Formula, Symmetry, System, Theory, Volume [Å³ per atom]
Al6In2Sb5As3, P3m1, (0001)-plane biaxial strain: -0.5%, PBEsol, 27.9